{"compound": "Al2O3", "space_group": "Pbcn", "system": "neutral Li interstitial, 40-atom cell, O-rich", "method": "PBE", "formation energy [eV]": 5.45}